Simulation summary

Ge$_5$Si$_4$C(11$\bar{2}$0) surface (R3m), film thickness 5.7 Å; HSE06; DOS within ~0.2 eV of E$_F$: 0.178 states/eV per atom